Computed values

Task: estimate the optB88-vdW//rev-vdW-DF2 result for (CH3)2NNH2(a) → N(CH3)2(a) + NH2(a) on Ir(111) precovered with 2.9 × 10¹⁴ PF3/cm² (1.03 nm² cell) (remark: the same calculation in rev-vdW-DF2 missed its lab check on clean surfaces' barriers).
Answer: intrinsic activation energy of the surface step, from the adsorbed reactant 0.21 eV and transition-state energy relative to that on the clean surface, both referenced to the gas phase -0.18 eV

Task: estimate the optB88-vdW//rev-vdW-DF2 result for the reaction Co(tmeda)Cl2* → CoCl2* + tmeda* on Co/Si-terminated CoSi2(110) (tmeda: tetramethylethylenediamine) (remark: the same calculation in rev-vdW-DF2 missed its lab check; the path may rise further; only an estimate, as no saddle converged).
Answer: intrinsic activation energy of the surface step, from the adsorbed reactant 0.70 eV and transition-state energy referenced to the vapour-phase reactant -1.73 eV

Q: What does RPBE//rev-vdW-DF2 give for the reaction Ru(CH3)Cp(CO)2* → Ru(CH3)(CO)2* + (Cp)* on Ru(0001) precovered with 7.5 CO per nm² (1.59 nm² cell) (remark: the barrier may be too high, as the path starts above the reactants' lowest state; the path may rise further; only an estimate, as no saddle converged; the reactant is unbound in this method, so this means little)?
A: The intrinsic activation energy of the surface step, from the adsorbed reactant is 1.86 eV.

Task: estimate the optB88-vdW//rev-vdW-DF2 result for HCHO* dissociation to HCO* + H* on Br/Mo(110) with 6.2 Br atoms/nm² (1.12 nm² cell) (remark: the same calculation in rev-vdW-DF2 missed its lab check on clean surfaces' barriers).
Answer: intrinsic activation energy of the surface step, from the adsorbed reactant 0.36 eV, transition-state energy relative to the separately adsorbed products 0.97 eV and transition-state energy relative to that on the clean surface, both referenced to the gas phase 0.56 eV

Task: estimate the RPBE//rev-vdW-DF2 result for Si2H6* scission to SiH3SiH2* + H* on Si-terminated PtSi (011) (axis convention b < a < c) precovered by 15.8 Si nm⁻² (1.58 nm² cell) (remark: the search may have missed a lower arrangement of the layer; the reactant is unbound in this method, so this means little).
Answer: intrinsic activation energy of the surface step, from the adsorbed reactant 0.67 eV

Task: estimate the r2SCAN+rVV10//rev-vdW-DF2 result for the reaction MoCl2* → MoCl* + Cl* on Si-terminated Mo5Si3(110) (remark: the same calculation in rev-vdW-DF2 missed its lab check; the barrier may be too low, as DFT didn't follow the whole path).
Answer: intrinsic activation energy of the surface step, from the adsorbed reactant 1.38 eV

Task: estimate the optB88-vdW//rev-vdW-DF2 result for bond cleavage in SiHCl3* yielding SiCl3* and H* on the Co/Si-terminated (100) facet of CoSi decorated with Si adatoms at 13.7 nm⁻² (1.17 nm² cell) (remark: the same calculation in rev-vdW-DF2 missed its lab check on clean surfaces' barriers).
Answer: intrinsic activation energy of the surface step, from the adsorbed reactant 0.77 eV and transition-state energy referenced to the vapour-phase reactant 0.21 eV

Task: estimate the r2SCAN+rVV10//rev-vdW-DF2 result for the reaction Si3H8* → SiH3SiH2* + SiH3* on Ni-terminated δ-Ni2Si(100) (axes b < a < c) precovered with 5.7 Cl per nm² (1.05 nm² cell) (remark: the same calculation in rev-vdW-DF2 missed its lab check on clean surfaces' barriers; an adsorbed state may be short-lived; it may split as it lands; only an estimate, as no saddle converged).
Answer: intrinsic activation energy of the surface step, from the adsorbed reactant 0.66 eV

Q: What does rev-vdW-DF2 give for the reaction CH3C(O)CC(CH3)O* → CH3CCC(CH3)O* + O* on Al/Rh-terminated RhAl(110) precovered with 5.9 O per nm² (1.01 nm² cell) (remark: this method missed its lab check on clean surfaces' barriers; the surface itself rearranges)?
A: The intrinsic activation energy of the surface step, from the adsorbed reactant is 0.61 eV, the transition-state energy relative to the separately adsorbed products is 1.14 eV and the transition-state energy relative to that on the clean surface, both referenced to the gas phase is -0.02 eV.

Task: estimate the RPBE//rev-vdW-DF2 result for the reaction AlH3(N(CH3)3)* → AlH3* + N(CH3)3* on Al-terminated Al3Ta(110) precovered with 17.9 Ta per nm² (1.4 nm² cell) (remark: a bond is so stretched that an adsorbate may be little more than its pieces; an adsorbed state may be short-lived; it may split as it lands; further bonds break past the saddle).
Answer: intrinsic activation energy of the surface step, from the adsorbed reactant 0.91 eV

Task: estimate the r2SCAN+rVV10//rev-vdW-DF2 result for the reaction SiH3Cl* → SiH2Cl* + H* on Si-terminated MnP-type RhSi(011) (axes b < a < c) precovered with 4.4 CH2CHCH2 per nm² (1.58 nm² cell) (remark: the same calculation in rev-vdW-DF2 missed its lab check on clean surfaces' barriers; an adsorbed state may be short-lived; the layer rearranges into a higher form than its reference, and a lower one may exist; DFT didn't follow the whole path).
Answer: intrinsic activation energy of the surface step, from the adsorbed reactant 0.78 eV

Task: estimate the r2SCAN+rVV10//rev-vdW-DF2 result for the dissociation step *Hf(NH)I4 → *HfI4 + *NH on the (100) facet of HfN terminated by both Hf and N (remark: the same calculation in rev-vdW-DF2 missed its lab check; the saddle has no imaginary mode on a rigid slab).
Answer: intrinsic activation energy of the surface step, from the adsorbed reactant 2.07 eV